Calculated properties

Formula & Space group & System & Theory & Result & lab value \\
\hline
InGaScAlO$_6$ & R3 & - & MACE-MPA-0 (machine-learned potential) & volume 10.9 Å³/atom & - \\
ordered Hf$_{0.8}$Zr$_{0.2}$N & Cm & neutral V$_{Hf}$ center (site 1 of 4), supercell of 30 atoms & r²SCAN & density of states within about 0.4 eV of the Fermi level 0.275 states/eV per atom & - \\
(11$\bar{2}$0) WZ InP surface & - & 4.2-Å-thick slab & HSE06@PBE & electron affinity 3.32 eV & InP (F-43m): electron affinity 4.35 eV \\
(110) ordered Sc$_{0.5}$In$_{0.5}$N surface & P4/mmm & 9.2-Å-thick slab & LDA & electron affinity 3.82 eV & - \\